Formula & Symmetry & System & Functional & Remark & Total spin moment per cell [μ_B] & Largest atomic spin magnetic moment [μ_B] \\
\hline
InTaO4 & Cmmm & neutral Ta vacancy, 24-atom cell & LC-ωPBE & - & 5 & 0.887 \\
SrClBr & Pm, no. 6 & neutral Cl monovacancy (VCl) (4-fold site), periodic cell with 24 atoms & N12 & doubtful: the moment doesn't fit the electron count, so bands are partly filled on this k-mesh & 0.576 & 0.019 \\
Mg$_3$CdZn$_4$O$_8$ & C2, no. 5 & Ni-on-Zn substitution (NiZn) (site 1 of 3), 1-in-8 replacement & LDA+U & - & 2 & 1.736 \\
MgAcReO$_6$ & P312, no. 149 & neutral native Re interstitial (Re$_{\mathrm{i}}$), periodic cell with 27 atoms & PBEsol & - & 0.999 & 0.699 \\
In$_4$Al$_3$P$_5$Sb$_2$ & Cm, no. 8 & neutral In monovacancy (VIn) (site 3 of 4), periodic cell with 42 atoms & AM05 & doubtful: the moment doesn't fit the electron count, so bands are partly filled on this k-mesh & 0.639 & 0.041 \\
Al5PSb4 & R3m & Pb substituting for Al (site 1 of 5), 1 in 20 & DD-r2SCANH & doubtful & 0.500 & 0.062 \\
GaAs & - & Na-on-Ga substitution (NaGa), 1-in-16 replacement & SOGGA11 & doubtful: the moment doesn't fit the electron count, so bands are partly filled on this k-mesh & 0.889 & 0.059 \\
ilmenite-type ZnSiO3 & R-3 & In substituting for Si, 1 in 8 & PBEsol & - & 0.999 & 0.090 \\